Crystal; Symmetry; Theory; net spin moment [μ_B/atom]
CdMnTe2; No. 160; r2SCAN+rVV10; 0.0
zinc-blende BeSe; F-43m; r2SCAN+rVV10; 0.0
Ti3VMo; No. 11; DFT-r2SCAN; 0.0
In2GeTe; I-42d; DFT-HSE06; 0.0
HfZr2Se6; P-3m1; DFT-r2SCAN; 0.0
Sc4Ru7Ge6; No. 229; DFT (LDA); 0.0
HfGe2O6; No. 15; DFT-r2SCAN; 0.0
Sc2SnSb; R-3m; DFT-r2SCAN; 0.0